DFT results

Formula & Space group & Theory & Result \\
\hline
Co$_2$RbCsBr$_8$ & P$\bar{1}$ & r2SCAN+U+rVV10 & mean net atomic charge of Cs from Bader analysis 0.87 e; mean net atomic charge of Rb from Bader analysis 0.87 e; mean net atomic charge of Co from Bader analysis 1.17 e; mean net atomic charge of Br from Bader analysis -0.51 e \\
Mo$_3$Zr$_2$Si$_4$ & P2$_1$/c & r²SCAN & mean net atomic charge of Zr from Bader analysis 1.49 e; mean net atomic charge of Mo from Bader analysis 0.16 e; mean net atomic charge of Si from Bader analysis -0.86 e \\
Pd$_2$CoTe$_2$ & Ibam & r²SCAN & mean net atomic charge of Co from Bader analysis 0.06 e; mean net atomic charge of Pd from Bader analysis -0.13 e; mean net atomic charge of Te from Bader analysis 0.10 e \\
AlHgCl$_5$ & P$\bar{1}$ & r2SCAN+rVV10 & mean net atomic charge of Hg from Bader analysis 0.97 e; mean net atomic charge of Al from Bader analysis 2.46 e; mean net atomic charge of Cl from Bader analysis -0.69 e \\
Al$_8$Rh$_2$Mn & Immm & r²SCAN & mean net atomic charge of Mn from Bader analysis -1.02 e; mean net atomic charge of Rh from Bader analysis -4.24 e; mean net atomic charge of Al from Bader analysis 1.19 e \\
Fe$_2$LuSi$_2$ & I4/mmm & r²SCAN & mean net atomic charge of Lu from Bader analysis 1.64 e; mean net atomic charge of Fe from Bader analysis 0.03 e; mean net atomic charge of Si from Bader analysis -0.85 e \\
Bi$_2$La$_4$SeS & Imma & r2SCAN+rVV10 & mean net atomic charge of La from Bader analysis 1.55 e; mean net atomic charge of Bi from Bader analysis -1.57 e; mean net atomic charge of Se from Bader analysis -1.50 e; mean net atomic charge of S from Bader analysis -1.54 e \\
RbBaPuBr6 & P-31c & r2SCAN+U & mean net atomic charge of Rb from Bader analysis 0.88 e; mean net atomic charge of Ba from Bader analysis 1.59 e; mean net atomic charge of Pu from Bader analysis 1.96 e; mean net atomic charge of Br from Bader analysis -0.74 e \\
PdNa$_2$H$_4$ & I4/mmm & r²SCAN & mean net atomic charge of Na from Bader analysis 0.85 e; mean net atomic charge of Pd from Bader analysis -0.14 e; mean net atomic charge of H from Bader analysis -0.39 e \\
In$_5$Cu$_2$Sr & Immm & r²SCAN & mean net atomic charge of Sr from Bader analysis 1.40 e; mean net atomic charge of Cu from Bader analysis -0.49 e; mean net atomic charge of In from Bader analysis -0.08 e \\
In$_3$Ta$_2$Sc$_4$N$_3$ & C2/c & r²SCAN & mean net atomic charge of Sc from Bader analysis 1.57 e; mean net atomic charge of Ta from Bader analysis 1.12 e; mean net atomic charge of In from Bader analysis -0.90 e; mean net atomic charge of N from Bader analysis -1.93 e \\
AlZn$_3$Sr$_4$ & Pmm2 & r²SCAN & mean net atomic charge of Sr from Bader analysis 1.24 e; mean net atomic charge of Zn from Bader analysis -1.39 e; mean net atomic charge of Al from Bader analysis -0.77 e \\
ZnNi$_4$Y$_2$Si$_3$ & P$\bar{4}$m2 & r²SCAN & mean net atomic charge of Y from Bader analysis 1.76 e; mean net atomic charge of Ni from Bader analysis -0.75 e; mean net atomic charge of Zn from Bader analysis 0.01 e; mean net atomic charge of Si from Bader analysis -0.18 e \\
ScIr2Al & P4/mmm & r²SCAN & mean net atomic charge of Sc from Bader analysis 1.62 e; mean net atomic charge of Ir from Bader analysis -1.90 e; mean net atomic charge of Al from Bader analysis 2.19 e \\
AcLi$_2$RbI$_6$ & R$\bar{3}$ & r2SCAN+rVV10 & mean net atomic charge of Rb from Bader analysis 0.85 e; mean net atomic charge of Li from Bader analysis 0.91 e; mean net atomic charge of Ac from Bader analysis 2.06 e; mean net atomic charge of I from Bader analysis -0.79 e \\
Ba3Lu2O5F2 & I4/mmm & r²SCAN & mean net atomic charge of Ba from Bader analysis 1.57 e; mean net atomic charge of Lu from Bader analysis 2.14 e; mean net atomic charge of O from Bader analysis -1.45 e; mean net atomic charge of F from Bader analysis -0.88 e \\
Eu$_5$O$_{10}$Se$_2$I$_3$ & C2/m & r²SCAN & mean net atomic charge of Eu from Bader analysis 2.04 e; mean net atomic charge of Se from Bader analysis 2.07 e; mean net atomic charge of I from Bader analysis -0.57 e; mean net atomic charge of O from Bader analysis -1.26 e \\
CeNa$_3$Br$_6$ & C2 & r2SCAN+U & mean net atomic charge of Na from Bader analysis 0.88 e; mean net atomic charge of Ce from Bader analysis 1.99 e; mean net atomic charge of Br from Bader analysis -0.77 e \\
Cu3Mn3S8 & R-3m & r²SCAN & mean net atomic charge of Cu from Bader analysis 0.68 e; mean net atomic charge of Mn from Bader analysis 1.34 e; mean net atomic charge of S from Bader analysis -0.76 e \\
Y$_8$GeTe$_4$S$_3$ & R$\bar{3}$m & r2SCAN+rVV10 & mean net atomic charge of Y from Bader analysis 1.68 e; mean net atomic charge of Ge from Bader analysis -2.27 e; mean net atomic charge of Te from Bader analysis -1.44 e; mean net atomic charge of S from Bader analysis -1.80 e \\
C$_{14}$H$_8$Br$_2$O$_2$ & P2$_1$2$_1$2 & r2SCAN+rVV10 & mean net atomic charge of C from Bader analysis 0.12 e; mean net atomic charge of H from Bader analysis 0.10 e; mean net atomic charge of O from Bader analysis -1.16 e; mean net atomic charge of Br from Bader analysis -0.08 e \\
GaZn$_2$Ti$_3$ & Cmmm & r²SCAN & mean net atomic charge of Ti from Bader analysis 1.02 e; mean net atomic charge of Zn from Bader analysis -0.95 e; mean net atomic charge of Ga from Bader analysis -1.14 e \\
Ni$_8$ZrLaB$_2$ & P6/mmm & r²SCAN & mean net atomic charge of La from Bader analysis 1.39 e; mean net atomic charge of Zr from Bader analysis 1.72 e; mean net atomic charge of Ni from Bader analysis -0.31 e; mean net atomic charge of B from Bader analysis -0.30 e \\
Er3Fe5O12 & Ia-3d & r2SCAN+U & mean net atomic charge of Er from Bader analysis 2.24 e; mean net atomic charge of Fe from Bader analysis 1.84 e; mean net atomic charge of O from Bader analysis -1.33 e \\
Nb$_2$AuCuS$_4$ & P$\bar{3}$m1 & r²SCAN & mean net atomic charge of Cu from Bader analysis 0.41 e; mean net atomic charge of Au from Bader analysis 0.17 e; mean net atomic charge of Nb from Bader analysis 1.53 e; mean net atomic charge of S from Bader analysis -0.91 e \\
Pd$_5$CoSe & P4/mmm & r²SCAN & mean net atomic charge of Co from Bader analysis 0.65 e; mean net atomic charge of Pd from Bader analysis -0.10 e; mean net atomic charge of Se from Bader analysis -0.16 e \\
PtNiMn$_6$ & P4/mmm & r²SCAN & mean net atomic charge of Mn from Bader analysis 0.39 e; mean net atomic charge of Ni from Bader analysis -0.76 e; mean net atomic charge of Pt from Bader analysis -1.59 e \\
MoPaLi$_2$O$_6$ & P$\bar{1}$ & r²SCAN & mean net atomic charge of Li from Bader analysis 0.90 e; mean net atomic charge of Pa from Bader analysis 3.00 e; mean net atomic charge of Mo from Bader analysis 2.65 e; mean net atomic charge of O from Bader analysis -1.24 e \\
AgVTeO6 & P-31c & r²SCAN & mean net atomic charge of Ag from Bader analysis 0.88 e; mean net atomic charge of V from Bader analysis 2.34 e; mean net atomic charge of Te from Bader analysis 3.40 e; mean net atomic charge of O from Bader analysis -1.10 e \\
C$_3$H$_4$KN$_3$OS$_3$ & P$\bar{1}$ & r2SCAN+rVV10 & mean net atomic charge of K from Bader analysis 0.87 e; mean net atomic charge of C from Bader analysis 0.75 e; mean net atomic charge of O from Bader analysis -1.24 e; mean net atomic charge of N from Bader analysis -1.31 e; mean net atomic charge of H from Bader analysis 0.55 e; mean net atomic charge of S from Bader analysis -0.04 e \\
SrZn3Ge2 & C2/m & r²SCAN & mean net atomic charge of Sr from Bader analysis 1.39 e; mean net atomic charge of Zn from Bader analysis 0.13 e; mean net atomic charge of Ge from Bader analysis -0.89 e \\
Bi$_2$AuPd$_5$ & Pmma & r²SCAN & mean net atomic charge of Pd from Bader analysis -0.19 e; mean net atomic charge of Au from Bader analysis -0.32 e; mean net atomic charge of Bi from Bader analysis 0.64 e \\